DFT results

r2SCAN+rVV10 run on alpha-cristobalite SiO2 (101) surface carrying 4.9 × 10¹⁴ single silanols/cm², band of the twist of CH2 bonded to C and N (one mode per cell) at the reacting site before the step O-Hf(NEtMe)(OH)2* + H2O → O-Hf(OH)3* + HNEtMe (earlier: Hf(NEtMe)4 binds at O-H and loses NEtMe as HNEtMe, then H2O replaces the grafted group's NEtMe with OH, releasing HNEtMe (twice)), supercell cross-section 1.6 nm² (remark: not checked against measurements) finished: per-cell infrared absorption intensity for light polarized normal to the surface = 2.6 km/mol
DFT-PBEsol run on (2×1)-reconstructed Si(100) surface with each dimer atom capped by a single H, band of the umbrella of CH3 bonded to O (3 modes per cell) at the reacting site after the step Si-H* + Hf(OMe)4 → Si-Hf(OMe)3* + MeOH, supercell cross-section 1.2 nm² (remark: not checked against measurements; the product may have lower forms) finished: per-cell infrared absorption intensity for light polarized normal to the surface = 0.9 km/mol
rev-vdW-DF2 run on β-Si3N4(0001) with NH2 and NH coverages of 6.0 and 6.0 nm⁻², band of the C-C stretch of CH bonded to two C (mixed with the Si-C stretch of C bonded to two C and Si; bend of CH bonded to two C; the 3rd highest in wavenumber of 3 such; one mode per cell) at the reacting site after the step N-H* + SiPh(OMe)3 → N-SiPh(OMe)2* + MeOH, supercell cross-section 1.5 nm² (remark: not checked against measurements; the product may have lower forms) finished: per-cell infrared absorption intensity for light polarized normal to the surface = 4.5 km/mol